A (001) film of Al2Ni (about 12 Å thick ({001} on the underlying tetragonal axes), with Sn for the outermost Al) was studied in DFT (r2SCAN) (remark: doubtful), where its near-Fermi-level density of states (DOS, window half-width ≈ 0.2 eV) equals 0.300 states/eV per atom.
Within RPBE, the (11-20) surface of AuAgAl in R3m (4.4 Å film) is found to have a near-Fermi-level density of states (DOS, window half-width ≈ 0.2 eV) of 0.529 states/eV per atom.
Within DFT (LDA), the Ga3LaPd(100) surface in I-4m2 (8.5 Å film) is found to have a near-Fermi-level density of states (DOS, window half-width ≈ 0.2 eV) of 0.424 states/eV per atom.
Within DFT (r2SCAN), the NiPdSi2(001) surface in P2_1/m (17.8 Å film) is found to have a near-Fermi-level density of states (DOS, window half-width ≈ 0.2 eV) of 0.347 states/eV per atom.
Within PBE+D3(BJ), a sheet of MoReS4 in Cm (3 layers) is found to have a near-Fermi-level density of states (DOS, window half-width ≈ 0.2 eV) of 0.459 states/eV per atom.
Within DFT-PBE, the (110) surface of FeCoB in Fmmm (7.2 Å film) is found to have a near-Fermi-level density of states (DOS, window half-width ≈ 0.2 eV) of 0.763 states/eV per atom, a DOS spin polarization near EF of -37.57 % and a largest single-site spin moment (m_max) of 2.742 μ_B.
the Co2MoTa3(110) surface in Fmm2 (6.4 Å film) was studied in DFT-PBE, where its near-Fermi-level density of states (DOS, window half-width ≈ 0.2 eV) equals 1.198 states/eV per atom.
the hcp Zr(0001) surface (7.8 Å film) was studied in DFT-PBEsol, where its near-Fermi-level density of states (DOS, window half-width ≈ 0.2 eV) equals 1.658 states/eV per atom.
the Fe3Ni(010) surface in Cmmm (3.9 Å film) was studied in optB86b-vdW, where its near-Fermi-level density of states (DOS, window half-width ≈ 0.2 eV) equals 1.219 states/eV per atom, its DOS spin polarization near EF equals -63.59 % and its largest single-site spin moment (m_max) equals 2.717 μ_B.
the Heusler GaLiPd2(110) surface (8.4 Å film) was studied in DFT (LDA), where its near-Fermi-level density of states (DOS, window half-width ≈ 0.2 eV) equals 0.431 states/eV per atom.
bcc In was studied in DFT (LDA), where its near-Fermi-level density of states (DOS, window half-width ≈ 0.2 eV) equals 0.451 states/eV per atom and its Fermi-surface average of vF equals 15.04 10⁵ m/s.
the hcp Ru(0001) surface in P6_3/mmc (4.3 Å film) was studied in DFT (LDA), where its near-Fermi-level density of states (DOS, window half-width ≈ 0.2 eV) equals 1.289 states/eV per atom.
Within DFT-PBE, the delta-Al3Ni2(0001) surface (4.9 Å film) is found to have a near-Fermi-level density of states (DOS, window half-width ≈ 0.2 eV) of 0.330 states/eV per atom.
Within RPBE, the B2CNi2Y(100) surface in I4/mmm (3.5 Å film) is found to have a near-Fermi-level density of states (DOS, window half-width ≈ 0.2 eV) of 0.563 states/eV per atom.
The (0001) surface of Lu in P63/mmc (10.9 Å film) was studied in PBE+SOC, where its near-Fermi-level density of states (DOS, window half-width ≈ 0.2 eV) equals 2.208 states/eV per atom.
Within DFT-PBEsol, the ordered W0.5Mo0.5Si2(100) surface in C2/m (3.9 Å film) is found to have a near-Fermi-level density of states (DOS, window half-width ≈ 0.2 eV) of 1.174 states/eV per atom.
the BaFe4P4Zr(010) surface in C2/m (3.8 Å film) was studied in DFT-PBE (remark: doubtful), where its near-Fermi-level density of states (DOS, window half-width ≈ 0.2 eV) equals 1.535 states/eV per atom.
the zinc-blende CTa(110) surface (10.1 Å film) was studied in PW91, where its near-Fermi-level density of states (DOS, window half-width ≈ 0.2 eV) equals 0.412 states/eV per atom.
Within DFT-PBE, a (10-10) film of PtTe (about 7 Å thick) (remark: doubtful) is found to have a near-Fermi-level density of states (DOS, window half-width ≈ 0.2 eV) of 0.501 states/eV per atom.
A sheet of ordered Zr0.5Ti0.5Se2 in P2/m (2 layers) was studied in DFT (LDA) (remark: doubtful), where its near-Fermi-level density of states (DOS, window half-width ≈ 0.2 eV) equals 0.184 states/eV per atom.
Within rVV10, NaCl-type CHf is found to have a near-Fermi-level density of states (DOS, window half-width ≈ 0.2 eV) of 0.140 states/eV per atom.
rhombohedral Sb in R-3m was studied in DFT-PBE (remark: doubtful), where its near-Fermi-level density of states (DOS, window half-width ≈ 0.2 eV) equals 0.066 states/eV per atom.
the C4CoSc3(100) surface in Immm (3.4 Å film) was studied in DFT-PBEsol, where its near-Fermi-level density of states (DOS, window half-width ≈ 0.2 eV) equals 0.846 states/eV per atom.
Within PBE+D3, In3PSb2 in P3m1 is found to have a near-Fermi-level density of states (DOS, window half-width ≈ 0.2 eV) of 0.063 states/eV per atom.
Within revPBE, a (110) film of NSc (about 10 Å thick, with Ti for the outermost Sc) is found to have a near-Fermi-level density of states (DOS, window half-width ≈ 0.2 eV) of 0.392 states/eV per atom, a DOS spin polarization near EF of 48.07 % and a largest single-site spin moment (m_max) of 0.526 μ_B.
The (100) surface of FeCoPd in I4mm (4.2 Å film) was studied in DFT-PBE, where its near-Fermi-level density of states (DOS, window half-width ≈ 0.2 eV) equals 0.954 states/eV per atom, its DOS spin polarization near EF equals -60.77 % and its largest single-site spin moment (m_max) equals 3.005 μ_B.
A sheet of S2Ti in P-3m1 (5 layers) was studied in DFT-PBE, where its near-Fermi-level density of states (DOS, window half-width ≈ 0.2 eV) equals 0.169 states/eV per atom.
The (001) surface of Mg2LaNi in Cmcm (4.1 Å film) was studied in DFT (r2SCAN), where its near-Fermi-level density of states (DOS, window half-width ≈ 0.2 eV) equals 0.866 states/eV per atom.
Within r²SCAN+rVV10, ordered Hf0.5Ti0.5N in P4/mmm is found to have a near-Fermi-level density of states (DOS, window half-width ≈ 0.2 eV) of 0.368 states/eV per atom and a Fermi-surface average of vF of 8.056 10⁵ m/s.
Within DFT-PBE, the hexagonal close-packed Pd(0001) surface (9.3 Å film) is found to have a near-Fermi-level density of states (DOS, window half-width ≈ 0.2 eV) of 2.374 states/eV per atom.
Within DFT-PBE, the Al4CuPt(11-20) surface in R-3m (8.2 Å film) is found to have a near-Fermi-level density of states (DOS, window half-width ≈ 0.2 eV) of 0.411 states/eV per atom.
Ru4Cu3Al3 in C2/m was studied in DFT (r2SCAN), where its near-Fermi-level density of states (DOS, window half-width ≈ 0.2 eV) equals 0.719 states/eV per atom.